Simulation summary

Hg₂SnCl₆ in C2/m, start: r²SCAN | GW (G0W0 from r²SCAN) | calculated band gap: 3.28 eV